Simulation summary

## ordered Mg0.5Cd0.5S0.25Se0.75 (P3m1)
r²SCAN+D4 results
hole effective mass (harmonic mean over directions): 0.472 m0

## HgMgTe3Zn (Cm)
DFT-PBEsol results
hole effective mass (harmonic mean over directions): 0.178 m0
G_VRH: 15.34 GPa
isotropic Young's modulus in the Voigt–Reuss–Hill (VRH) scheme: 41.02 GPa
VRH Poisson's ratio: 0.337
polycrystalline longitudinal sound velocity: 3.266 km s⁻¹

## RbLiHgTe (F-43m)
rMS-RPBEl results
hole effective mass (harmonic mean over directions): 0.699 m0

## MgS2Sn (P3m1)
WC results
hole effective mass (harmonic mean over directions): 0.725 m0

## Br2ClY (C2/m)
DFT (LDA) results
remark: doubtful
hole effective mass (harmonic mean over directions): 1.282 m0

## F4LaO4Y3 (I4mm)
DFT (r2SCAN) results
hole effective mass (harmonic mean over directions): 2.394 m0
maximum zone-centre vibrational frequency of the computational cell: 600.7 cm⁻¹

## Li2Se2Sr (P-3m1)
DFT-PBEsol results
hole effective mass (harmonic mean over directions): 0.502 m0
G_VRH: 27.24 GPa
isotropic Young's modulus in the Voigt–Reuss–Hill (VRH) scheme: 66.41 GPa
elastic constant C11: 72.31 GPa
elastic constant C12: 19.04 GPa

## Ga4Se5S (Cm)
optB88-vdW results
remark: doubtful
hole effective mass (harmonic mean over directions): 0.866 m0

## As7B3Ga4 (R3m)
DFT (LDA) results
remark: doubtful: the gap is so narrow that the bands may be inverted
hole effective mass (harmonic mean over directions): 0.124 m0

## B2NP (Pmn21)
GFN1-xTB (tight binding) results
hole effective mass (harmonic mean over directions): 0.407 m0
G_VRH: 187.8 GPa
isotropic Young's modulus in the Voigt–Reuss–Hill (VRH) scheme: 442.8 GPa
VRH Poisson's ratio: 0.179
estimated Vickers hardness (empirical correlation): 28.36 GPa

## BaB2PbO6 (R-3)
DFT-PBEsol results
hole effective mass (harmonic mean over directions): 2.708 m0
G_VRH: 33.39 GPa
isotropic Young's modulus in the Voigt–Reuss–Hill (VRH) scheme: 89.49 GPa
elastic constant C11: 172.7 GPa
elastic constant C12: 73.63 GPa

## GaIn5P5Sb (Pmm2)
DFT (r2SCAN) results
remark: doubtful
hole effective mass (harmonic mean over directions): 0.149 m0